Calculated properties

Task: estimate the PBE0-D3(BJ)//ωB97X-D3(BJ) result for gaseous MoO2Cl(OMe) (name: chloro(methoxo)dioxomolybdenum) (remark: not checked against measurements).
Answer: vertical ionization energy 11.17 eV, adiabatic ionization energy 10.64 eV, vertical electron affinity 0.96 eV, adiabatic electron affinity 1.90 eV and anion vertical detachment energy 2.67 eV

Task: estimate the r2SCAN with semicore states result for an O atom (bonded to 2 In and 2 Ga at 1.89 to 2.63 Å) in InGaZnO4 in a low-density amorphous state at 5.24 g/cm³ (pristine, quenched model 4) (remark: such values missed their lab check; a learned potential made the glass).
Answer: quadrupole coupling C_Q of ¹⁷O 2.54 MHz

Q: What does transition-state theory on rev-vdW-DF2//r2SCAN+rVV10 give for the reaction O-H* + MoCp2H2 → O-MoH2(C5H5)* + CpH (MoCp2H2 = bis(cyclopentadienyl)dihydridomolybdenum) on β-Si3N4(0001) with mixed OH/NH termination (6.0 and 6.0 groups per nm², respectively) (A = 1.50 nm², P = 10 Pa) (remark: this method missed its lab check on sticking probabilities; the slab has a lower form)?
A: The log10 of the net rate per site in s⁻¹, ignoring competing reactions (150 °C) is -10.6, the log10 of the net rate per site in s⁻¹, ignoring competing reactions (250 °C) is -8.8, the log10 of the net rate per site in s⁻¹, ignoring competing reactions (350 °C) is -7.6 and the log10 of the net rate per site in s⁻¹, ignoring competing reactions (450 °C) is -6.7.

Task: estimate the ωB97M-V//ωB97X-D3(BJ) result for the gas-phase oxidative addition of SiH4 to IrCl(CO)3 to form IrH(SiH3)Cl(CO)3 (remark: this method missed its lab check on transition metals' reaction enthalpies).
Answer: reaction enthalpy at 298 K -60.3 kJ/mol, Gibbs energy of reaction at 100 °C and 1 bar -8.5 kJ/mol, Gibbs energy of reaction at 200 °C and 1 bar 5.5 kJ/mol, Gibbs energy of reaction at 300 °C and 1 bar 19.2 kJ/mol and Gibbs energy of reaction at 400 °C and 1 bar 32.8 kJ/mol

Q: What does r2SCAN+rVV10 give for an inhibitor layer of butanethiol (bound by BuSH + NH2* → C4H9S* + NH3) on dimerized Si(100)-(2×1) slab bearing one NH2 per dimer along one side of the row and one H per dimer along the other (1.18 nm² slab cell, inhibitor loading 0.8 molecules/nm²) (remark: this layer may not form)?
A: The highest occupied level of the slab (relative to vacuum) is -4.51 eV and the lowest unoccupied level of the slab (relative to vacuum) is -2.94 eV.

Task: estimate the r2SCAN meta-GGA result for an O atom (bonded to 2 In, 1 Ga and 1 Zn; 2.63 Å from the defect) at an O vacancy holding one H (charge -1; as H on metal; the missing O was bonded to 3 In; nearest metals In at 1.9 Å, In at 2.2 Å, In at 2.4 Å, In at 2.5 Å and Ga at 3.6 Å) in amorphous In-Ga-Zn oxide (In:Ga:Zn = 5:1:6) (remark: such values missed their lab check; a learned potential made the glass; it may ionize in a larger cell; metals trap two of the electrons, and in HSE06 such forms are almost never as stable as charge +1; includes a lasting rearrangement of the glass).
Answer: quadrupole coupling C_Q of ¹⁷O 1.81 MHz and field-gradient asymmetry η 0.82

Q: What does r2SCAN on HSE06 geometries give for a nearest-neighbor Va_Hf–Va_O pair in o-hafnium dioxide (No. 29) (charge -3, spin 1/2, on the O site with 3 Hf at a mean 2.10 Å, about C1 symmetry, nucleus: O with 4 Hf at 2.11 to 2.30 Å, 2.22 Å from the atom with the most spin) (remark: the electron may be partly the host's own; in a test radical the isotropic part was over 25% off the all-electron value)?
A: The isotropic ¹⁷O hyperfine coupling a is -25.3 MHz and the axial ¹⁷O hyperfine coupling b (A∥ = a + 2b) is -5.70 MHz.

Task: estimate the r2SCAN ΔSCF on r2SCAN+rVV10 geometries result for a C atom (bonded to H, 2 C and Ru; one of 6 alike) of intact adsorbed RuCp2 on Ir(111) (clean surface) (coverage = 0.98/nm2) (remark: not checked against measurements; partly dissociated, with a bond stretched by over 18%; at best metastable, as a reacted form is lower).
Answer: core-level C 1s binding-energy shift (relative to C bonded to H, 2 C and Ru in gaseous RuCp2, after adding the adsorbate-free surface's work function) -0.21 eV, initial-state part of the C 1s shift (relative to C bonded to H, 2 C and Ru in gaseous RuCp2, after adding the adsorbate-free surface's work function) 1.96 eV and final-state (screening) part of the C 1s shift (relative to C bonded to H, 2 C and Ru in gaseous RuCp2, after adding the adsorbate-free surface's work function) -2.17 eV

Q: What does harmonic transition-state theory on r2SCAN+rVV10//rev-vdW-DF2 give for splitting of chemisorbed CH2C(CH2)NH into adsorbed CH2C(CH2)N and a hydrogen adatom on Si-terminated NiSi2(111) (remark: the same calculation in rev-vdW-DF2 missed its lab check on barriers)?
A: The log10 of the forward rate constant in s⁻¹ (200 °C) is -0.2, the log10 of the forward rate constant in s⁻¹ (300 °C) is 2.2, the log10 of the forward rate constant in s⁻¹ (400 °C) is 3.8 and the log10 of the backward rate constant in s⁻¹ (300 °C, per site at unit coverages) is 4.0.

Task: estimate the HSE06-D3(BJ)//r2SCAN+rVV10 result for the reaction La(HCOO)2* + HCOOH(g) → La(HCOO)3* + H* (on O) at a top La atom (originally bonded to 6 O) on bare hexagonal La2O3(0001) (1.20 nm² cell) (remark: not checked against measurements).
Answer: reaction energy of the ligand's uptake -2.20 eV

Task: estimate the harmonic transition-state theory on rev-vdW-DF2 result for the reaction HCHO* → CH2* + O* on Al/Sc-terminated Al3Sc(111) (remark: this method missed its lab check on barriers).
Answer: log10 of the forward rate constant in s⁻¹ (200 °C) 7.0, log10 of the forward rate constant in s⁻¹ (300 °C) 8.1, log10 of the forward rate constant in s⁻¹ (400 °C) 8.9, log10 of the backward rate constant in s⁻¹ (300 °C, per site at unit coverages) -9.2 and log10 of the reaction probability per collision from the gas (300 °C) 0.0

Task: estimate the HSE06 on r2SCAN geometries result for an In atom (bonded to 6 O at 2.10 to 2.28 Å) in amorphous mixed oxide of indium, gallium and zinc in the atomic proportions 3:1:1 (pristine, quenched model 3) (remark: such values missed their lab check, which had only other elements; a learned potential made the glass).
Answer: quadrupole coupling C_Q of ¹¹⁵In -222 MHz

Q: What does optB88-vdW//rev-vdW-DF2 give for the elementary step Ti(N(CH3)2)2Cl2* + Al(CH3)2Cl* → Ti(N(CH3)2)2Cl* + Al(CH3)2Cl2* over the Al-terminated (110) surface of γ-TiAl (remark: the same calculation in rev-vdW-DF2 missed its lab check; close to its periodic image, so may depend on the cell's size; further bonds break past the saddle)?
A: The activation barrier from the separately adsorbed reactants is 0.86 eV.

Task: estimate the PBEsol on HSE06 geometries result for a Ga_N center in hexagonal gallium(III) nitride (charge +1, spin 3/2, about C3v symmetry, nucleus: Ga with 3 N at 1.92 Å and 1 Ga at 2.33 Å, 2.33 Å from the atom with the most spin, mean of 3 alike).
Answer: quadrupole coupling eQVzz/h of ⁶⁹Ga 30.1 MHz and net spin on the atom (in its Voronoi cell) 0.198 electrons

Task: estimate the r2SCAN meta-GGA result for Tl3Lu5 (No. 193) (r2SCAN-optimized geometry).
Answer: mean Fermi velocity 2.22 ×10⁵ m/s

Task: estimate the r2SCAN+rVV10//rev-vdW-DF2 result for the splitting of CHOH* into CH* and OH* on the tetragonal MoSi2(112) surface with silicon as the outermost layer (remark: the same calculation in rev-vdW-DF2 missed its lab check; the surface itself rearranges).
Answer: activation barrier from the adsorbed reactant 0.60 eV